{"formula": "A15 AuZr3", "case": "neutral zirconium-site vacancy, Zr-rich case, periodic cell with 32 atoms", "xc": "PET-OMat-S (machine-learned potential)", "E_form [eV]": 2.12}
{"formula": "HfW5N6", "sg": "P-31m", "case": "neutral H interstitial, 36-atom cell, from the pure elements", "xc": "PBE", "E_form [eV]": 1.82}
{"formula": "NiCuAl intermetallic", "sg": "Imm2", "case": "neutral antisite aluminum on the copper sublattice, pure-element reservoirs, 27-atom supercell", "xc": "PET-OMAD-S (machine-learned potential)", "E_form [eV]": -0.57}
{"formula": "MgO (magnesium oxide)", "sg": "P42/mnm", "case": "neutral interstitial magnesium, Mg-rich case, periodic cell with 32 atoms", "xc": "PBE", "remark": "doubtful: it includes the strain energy of another functional's geometry", "E_form [eV]": 2.69}
{"formula": "TaMoS2Se2", "sg": "P3m1", "case": "neutral S vacancy (next to 3 Ta), 24-atom cell, from the pure elements", "xc": "MACE-MPA-0 (machine-learned potential)", "remark": "doubtful: it includes the strain energy of another functional's geometry", "E_form [eV]": 2.69}
{"formula": "ordered AgCl0.5Br0.5", "sg": "R-3m", "case": "neutral bromine-site vacancy, -1.5% equibiaxial strain in (0001) ∥ cubic {111}, supercell size: 28 atoms, pure elemental reservoirs", "xc": "PET-OMAD-S (machine-learned potential)", "E_form [eV]": 2.31}
{"formula": "NbWAl10 intermetallic", "sg": "P312", "case": "neutral aluminum-site vacancy (site 4 of 5), pure-element reservoirs, 36-atom supercell", "xc": "PBE", "E_form [eV]": 2.35}
{"formula": "PtTl2 intermetallic", "sg": "I4/mcm", "case": "neutral antisite thallium on the platinum sublattice, Tl-rich case, periodic cell with 24 atoms", "xc": "PET-OMat-S (machine-learned potential)", "E_form [eV]": 0.85}